First-principles data

HISS run on interstitially incorporated H close to where the SiO2 film meets the 4H-SiC(1-100) substrate, 5.6 Å deep in the amorphous SiO2 measured from interface #2, number of O bonds 1 for charge +1 e and 1 for charge -1 e (remark: one site in one model; includes a wider rearrangement of the stack; its rebonding leaves an atom further out short of a bond; involves a charge that breaks a bond of the interface's own; the H stays a proton, with its electrons on the stack's own atoms; not converged with the cell's size; its depth differs with its charge; the same calculation in HSE06 missed its lab check) finished: ε(+1/-1) − E_VBM, 4H-SiC = 1.57 eV